Simulation summary

compound	space group	case	method	enthalpy of solution of Te substituting for V [eV]	solution energy of Te on the V site at saturation [eV]	ΔV per Te-for-V substitution [Å^3]
TaVB3	Cmcm	dilute Te impurity	r²SCAN	6.34	6.42	11.0